Calculated properties

According to GGA-PBEsol, an isolated Co adatom on Ta(110) with 25% Cu in the top layer (remark: not checked against measurements; may be too low, as the atom has already sunk at this saddle; the adatom is metastable, as it's lower once it enters or rearranges the surface; functionals disagree on its spin; the added element's arrangement is assumed) has an exchange-mechanism migration barrier of the adatom at the surface of 0.389 eV. According to rev-vdW-DF2, the dissociation of adsorbed CH3CH(CH3)OH into adsorbed CH3CH(CH2)OH and H on CH2CHCH2-precovered Ru(0001) (2.9 CH2CHCH2 per nm²) (1.02 nm² cell) has a TS C···H distance (bond cleavage) of 1.50 Å, a transition-state imaginary-mode wavenumber with immobile slab atoms, sign dropped of 944 1/cm, a net QTAIM charge on the adsorbate in the transition state of -0.16 e and a ZPE correction to the forward barrier of -0.14 eV. According to DD-PBE0 on HSE06 geometries, Si on Al's site next to a vacancy of Al in α-Al2O3 (R-3c) (charge -1, spin 1/2, about C1 symmetry, nucleus: Si with 6 O at 1.75 to 1.88 Å, part of the defect, 7.92 Å from the atom with the most spin) has a spin density integrated over the atom's Voronoi cell of 0.000 electrons. At the DD-PBE0 on HSE06 geometries level, Au on Hf's site in HfZrO4 (Pc) (polar orthorhombic phase, Hf and Zr in alternate (001) planes, charge -2, spin 1/2, about C1 symmetry, nucleus: O with 2 Zr at 2.13 to 2.19 Å, 1 Hf at 2.20 Å and 1 Au at 2.22 Å, 2.22 Å from the atom with the most spin) shows a Fermi contact hyperfine coupling a_iso of ¹⁷O of -61.2 MHz, an anisotropic ¹⁷O hyperfine coupling constant b (A∥ = a + 2b) of -14.5 MHz, a CQ(¹⁷O) of -2.08 MHz and a spin density integrated over the atom's Voronoi cell of 0.089 electrons. At the HSE06 on r2SCAN+rVV10 geometries level, layered hexagonal (held flat) GaN with Zn on 4.17% of the cation sites and Ge on 4.17% of the cation sites (stress-free, one quasi-random Ga44Zn2Ge2N48 cell) (remark: this method missed its lab check) shows a theoretical energy gap (counting any defect levels) of 2.63 eV. According to r²SCAN, a regular Si-N bond near the interface of nitrided SiO2 on Si(110) (0.2 Å into the amorphous SiO2 from interface 1, total charge 0, reaction: Si-N + H2 → Si-H + H-N) (remark: one path at one site in one model; may include a change elsewhere in the stack; not checked against measurements) has an energy of the reaction-path starting point relative to the neutral site and H2 at infinite separation of 1.13 eV, a saddle-point energy relative to the neutral site and H2 at infinite separation of 2.15 eV and a ΔEFS vs. neutral site + H2(g) of 0.33 eV. According to transition-state theory with Eckart tunneling on PBE0-D3(BJ)//ωB97X-D3(BJ), the gas-phase protolysis WH(NH2)Cp2 + NH3 → W(NH2)2Cp2 + H2 (remark: the same calculation in ωB97M-V missed its lab check on rates) has a log₁₀ of the second-order rate constant (cm³ molecule⁻¹ s⁻¹) in the infinite-pressure limit at 100 °C of -37.3, a log₁₀ of the second-order rate constant (cm³ molecule⁻¹ s⁻¹) in the infinite-pressure limit at 200 °C of -32.3, a log₁₀ of the second-order rate constant (cm³ molecule⁻¹ s⁻¹) in the infinite-pressure limit at 300 °C of -29.0 and a log₁₀ of the second-order rate constant (cm³ molecule⁻¹ s⁻¹) in the infinite-pressure limit at 400 °C of -26.6. At the optB88-vdW on rev-vdW-DF2 geometries level, an ordered monolayer of the carboxylic acid C12H24O3 (R-COOH → RCOO* + ½ H2, R = 11-hydroxyundecyl) on bare Ir(111) (remark: not checked against measurements; a thicker slab probably binds a little more strongly; a small difference, which magnifies errors) shows a reaction energy ΔEr per molecule inserted into the monolayer (from 3.93 to 4.49 molecules/nm², negative if downhill) of -2.3 eV and a reaction energy ΔEr per molecule inserted into the monolayer (from 4.49 to 5.24 molecules/nm², negative if downhill) of -1.7 eV. At the RPBE level, Cl diffusion along the Σ5 (001) twist grain boundary in fcc Cu (remark: the same calculation in r2SCAN missed its lab check) shows an Arrhenius activation energy for diffusion along [310], including any point-defect formation term of 0.80 eV and an Arrhenius activation energy for diffusion along [-130], including any point-defect formation term of 0.80 eV. At the level of a mean-field microkinetic model on optB88-vdW//rev-vdW-DF2 (worse than guessing on published processes), thermal ALD of MoSi2 on Si-terminated hexagonal MoSi2(10-11) from Mo(N(CH3)2)4, then Si2H6 (doses: 10 Pa for 2 s then 100 Pa for 10 s, with 5 s purges) (remark: this model missed its lab check; growth from the precursor alone may be false; the model has no sink for the precursor's carbon, so any that stays limits growth; saturation is unsure, as dense layers rebuild the surface; unlimited, CVD-like growth from an endless supply of gas, with solid MoC favoured; the amount may depend on the film's assumed reach; the precursor alone deposits more if its residues can form a compound) shows a net growth per cycle of molybdenum at a deposition temperature of 300 °C of 3000 atoms/nm² and a net growth per cycle of silicon at a deposition temperature of 300 °C of 5800 atoms/nm². At the r2SCAN+rVV10 level, the band of the Si-N stretch of NH2 bonded to Hf and Si (4 modes per cell) at the reacting site after the step N-H* + HfCl4 → N-HfCl3* + HCl on β-Si3N4(0001) surface terminated with 6.0 NH2 and 6.0 NH per nm² (1.5 nm² cell) (remark: such values missed their lab check in r2SCAN+rVV10; the product may have lower forms) shows an intensity-weighted centroid of the harmonic frequencies of 803 1/cm and a harmonic wavenumber with deuterium substituted for hydrogen of 785 1/cm. According to PBEsol on HSE06 geometries, a Ca-on-Ga substitution adjacent to interstitial H in gallium(III) nitride (GaN) (charge +1, spin 1/2, about C1 symmetry, nucleus: Ga with 4 N at 1.91 to 1.98 Å, 1.98 Å from the atom with the most spin) has a ⁶⁹Ga quadrupolar coupling constant CQ of 14.6 MHz and a spin density integrated over the atom's Voronoi cell of 0.000 electrons. According to r²SCAN, an O atom (bonded to 1 In and 3 Zn; 3.09 Å from the defect) at an O vacancy (charge +2; the missing O was bonded to 2 In and 2 Zn; nearest metals Zn at 2.0 Å, In at 2.4 Å, Zn at 2.6 Å, In at 2.9 Å and Zn at 3.3 Å) in amorphous oxide of In and Zn in the atomic ratio 1:5 (remark: not checked against measurements; a learned potential made the glass; without the cell's charged background, about 0.2 eV higher per unit of positive charge; with the core hole its sign may differ) has an initial-state O 1s core-level shift (CLS) from the mean O binding energy in the defect-free film of 0.68 eV and an initial-state O 1s core-level binding energy shift relative to the same atom in the defect-free structure of 0.36 eV. At the LAK on r2SCAN geometries level, an H atom (neighbours Zn at 1.54 Å (which has 3 O), Ga at 1.83 Å (4 O); nearest O at 2.22 and 2.55 Å) at an O vacancy with one H 3.3 Å away (charge -1; as H on metal; the missing O was bonded to 2 Ga and 1 Zn; the metals nearest to the vacant site are Ga at 1.6 Å, In at 2.0 Å, Ga at 2.2 Å, Zn at 3.3 Å and In at 3.7 Å) in amorphous In-Ga-Zn oxide (In:Ga:Zn = 10:1:1) (remark: such values missed their lab check, which had only other elements; a learned potential made the glass; it may ionize in a larger cell; metals trap two of the electrons, and in HSE06 such forms are almost never as stable as charge +1; includes a lasting rearrangement of the glass) shows a ²H NMR quadrupolar coupling parameter C_Q of 0.087 MHz and a η (EFG) of 0.28. At the HSE level, a Si-on-B substitution adjacent to a vacancy on the N sublattice in c-boron nitride (in its lowest form at each charge) (remark: not checked against measurements) shows a defect level E(+2/+1) − Ev, hydrostatic strain with ΔV/V₀ = -1.5% of 2.515 eV, a defect level E(+2/+1) − Ev, hydrostatic strain with ΔV/V₀ = +1.5% of 2.617 eV, a (+2/+1) transition level above the valence band maximum under -2% biaxial (001) in-plane strain, for the lowest-energy orientation of 2.213 eV, a (+2/+1) transition level above the valence band maximum under +2% biaxial (001) in-plane strain, for the lowest-energy orientation of 2.386 eV, a (+2/+1) charge transition level above the VBM at -1% strain under uniaxial stress along [110], most favorable defect orientation of 2.446 eV and a (+2/+1) charge transition level above the VBM at +1% strain under uniaxial stress along [110], most favorable defect orientation of 2.491 eV. At the r2SCAN-D4/SMD//B3LYP-D4 with no outer waters level, the aqueous conversion of [Fe(CN)2(H2O)4]⁺ (octahedral, doublet, ligand bound by 2 C) to [Fe(CN)2(H2O)4]⁺ (octahedral, sextet, ligand bound by 2 C) (ligand, in any protonation state: cyanide) (remark: not checked against measurements) shows a ΔG⦵ at 25 °C of 12.2 kJ/mol.